| Formula | System | Theory | Remark | ε_vert(+2→+1) − E_VBM(a-HfO2) [eV] | Franck-Condon shift in the final state of the +2 → +1 charge transition [eV] | Mass-weighted displacement ΔQ between charge states +2 and +1 [amu^½ Å] |
|---|---|---|---|---|---|---|
| interstitial oxygen near the interface between amorphous HfO2 and the underlying amorphous Al2O3 | 4.4 Å into the amorphous HfO2 from interface 2, bonded to 1 Hf + 2 O at charge +2, bonded to 3 Hf at charge -2 | DFT-HSE06 | one site in one model; one charge is only metastable; the glass itself may hold the carrier; this method missed its lab check; includes rebonding | 4.85 | 4.92 | 10.9 |